Calculated properties

gas-phase oxidative addition WCp2 + SiH2Cl2 → W(SiH2Cl)Cp2Cl | ωB97X-D3(BJ) | Si-Cl distance (broken bond, in the product): 2.88 Å | Si-Cl Mayer bond order (broken bond, in the product): 0.12 | W-Si distance (new bond in the product): 2.50 Å | W-Si Mayer bond order (new bond in the product): 0.85 | W-Cl distance (new bond in the product): 2.46 Å | W-Cl Mayer bond order (new bond in the product): 0.80
Si vacancy-H complex in the near-interface region of SiO$_2$ on polar faces of 4H-SiC, 0.7 Å inside 4H-SiC from interface 1, SiO$_2$/4H-SiC on the (0001) Si face | HSE06 hybrid DFT (remark: one site in one model; not checked against measurements) | binding energy (positive if bound) relative to interstitial H 7.0 Å into the 4H-SiC (Fermi level at the CBM of 4H-SiC): 3.25 eV
CH$_3$NH* → CH$_2$NH* + H* step on a η2-CuAl(001) slab with Al/Cu termination, Miller indices referred to axes b < c < a | rev-vdW-DF2 (remark: not checked against measurements) | reaction energy (each species adsorbed separately): 0.34 eV
α-quartz SiO2 in P3221, C on O's site next to interstitial K, in its lowest form at each charge | r2SCAN meta-GGA (remark: not checked against measurements) | relaxation volume (charge -1, Fermi level at the valence band top): 31.6 Å³ | relaxation volume (charge -1, Fermi level at the conduction band bottom): 16.7 Å³ | slope of the formation energy with tensile biaxial strain in the (001) plane (charge -1, Fermi level at the valence band top): -143 meV/% | slope of the formation energy with tensile strain under uniaxial stress along [100] (charge -1, Fermi level at the valence band top, minimum over orientations): -82 meV/% | slope of the formation energy with tensile strain under uniaxial stress along [100] (charge -1, Fermi level at the valence band top, maximum over orientations): -22 meV/%
diamond (carbon), substitutional cadmium atom, total spin moment of 1 μB in the -1 charge state and 0 μB in the -2 charge state | r2SCAN meta-GGA (remark: this method missed its lab check) | transition level above valence band (-1/-2): 3.07 eV | transition level below conduction band (-1/-2): 1.29 eV
Si (Fd-3m) with Cd on 3.12% of the Si sites (1.5×10²¹ cm⁻³), periodic array of neutral dopants, at the undoped r2SCAN lattice, no spin-orbit coupling | HSE06 on r2SCAN geometries (remark: not checked against measurements; its carriers are neither clearly free nor bound) | shift of the conduction band edge on doping (aligned at the host's cores): 0.142 eV | spectral weight kept by the conduction band edge: 94 % | share of the conduction band edge on Cd: 3.4 %
rutile titanium dioxide, oxygen vacancy neighboring magnesium replacing titanium, net charge 0 e | r2SCAN meta-GGA (remark: such values missed their lab check, which had only other elements) | initial-state Ti 2p binding-energy shift from the perfect crystal (one atom 2.6 Å from the defect's centre): -0.43 eV | initial-state Ti 2p binding-energy shift from the perfect crystal (one atom 3.1 Å from the defect's centre): -0.47 eV | initial-state Ti 2p binding-energy shift from the perfect crystal (one atom 3.7 Å from the defect's centre): -0.21 eV
the reaction MoCl4* → MoCl3* + Cl* on Si-terminated Mo3Si(110) precovered with 7.4 CH3 per nm², 1.35 nm² cell | harmonic transition-state theory on optB88-vdW//rev-vdW-DF2 (remark: the same calculation in rev-vdW-DF2 missed its lab check on clean surfaces' barriers; the layer has a lower arrangement that the search missed; the layer rearranges into a higher form than its reference, and a lower one may exist; may be too fast, as any rise to the separated fragments isn't counted) | log10 of the forward rate constant in s⁻¹ (200 °C): -6.5 | log10 of the forward rate constant in s⁻¹ (300 °C): -3.8 | log10 of the forward rate constant in s⁻¹ (400 °C): -1.9 | log10 of the reaction probability per collision from the gas (300 °C, if the layer doesn't block it): -16.2